Crystal  Symmetry  Case  Theory  Einstein frequency along the stiffest axis (all other atoms fixed) [cm^-1]  Einstein-oscillator wavenumber ν̃_E for one atom vibrating along its second-stiffest axis in an otherwise rigid lattice [cm^-1]  Einstein wavenumber along the softest principal axis (all other atoms fixed) [cm^-1]
zinc-blende GaAs  F-43m  Cu on Ga's site next to interstitial H, charge -1, C3v symmetry, atom: the defect's H, with 1 As and 1 Cu as neighbours  DFT (r2SCAN)  2000  387  386
corundum (Al2O3)  -  (Ge_{Al} + Si_{Al}) complex, charge -2, C3 symmetry, atom: the defect's Si, with 3 O and 1 Ge as neighbours  DFT (r2SCAN)  684  684  558